Computed values

crystal	symmetry	system	method	remark	result
CaSnZnSb2	Cmc21, orthorhombic	-	HSE03	-	density of states within about 0.2 eV of the Fermi energy 0.090 states/eV per atom
In2NAs	P3m1, trigonal	+3% biaxial strain in the (10-10) plane, other dimensions held	HSE06	-	density of states within about 0.2 eV of the Fermi energy 0.134 states/eV per atom
MoW3	Immm	-2% biaxial strain in the (010) plane	r2SCAN+SOC	-	density of states within about 0.2 eV of the Fermi energy 0.425 states/eV per atom; mean Fermi speed 7.418 10⁵ m/s; strain-induced change in total energy 23.64 meV/atom; mean in-plane normal stress in the tension-positive convention -12.19 GPa
MgLa2Y	P4/mmm, tetragonal	-	r2SCAN	-	density of states within about 0.2 eV of the Fermi energy 1.260 states/eV per atom; mean Fermi speed 2.850 10⁵ m/s
Au5AgSi	P4/mmm	-	HSE06	doubtful	density of states within about 0.2 eV of the Fermi energy 0.315 states/eV per atom
SnVS4	R3m, rhombohedral	-	r2SCAN+D3(BJ)	-	density of states within about 0.2 eV of the Fermi energy 0.187 states/eV per atom; spin polarization P close to the Fermi level 59.01 %; maximum site-projected spin moment 1.162 μB
NbMoSi4	C2/m, monoclinic	at 3 GPa	HSE06	-	density of states within about 0.2 eV of the Fermi energy 0.223 states/eV per atom
Mg2ScCu	F-43m	on the lattice of Mg2ScPd	PBEsol	-	density of states within about 0.2 eV of the Fermi energy 0.617 states/eV per atom; mean Fermi speed 3.854 10⁵ m/s; direction-averaged Drude plasma frequency 3.797 eV; (ρλ)_avg over directions 15.92 10⁻¹⁶ Ω m²
VRu2Ga	Fm-3m	-	TM	-	density of states within about 0.2 eV of the Fermi energy 0.163 states/eV per atom; mean Fermi speed 4.016 10⁵ m/s
BaCaCu	I4mm, tetragonal	-	LDA	-	density of states within about 0.2 eV of the Fermi energy 1.064 states/eV per atom; mean Fermi speed 3.322 10⁵ m/s
Sc3C	P63/mcm, hexagonal	on the lattice of Sc3O	r2SCAN	-	density of states within about 0.2 eV of the Fermi energy 1.304 states/eV per atom
Ca2RhPt3	R-3m	+4.5% shear strain between [1-100] and [0001]	r2SCAN	-	density of states within about 0.2 eV of the Fermi energy 0.383 states/eV per atom; strain-induced change in total energy 7.605 meV/atom; shear component of the stress tensor 2.945 GPa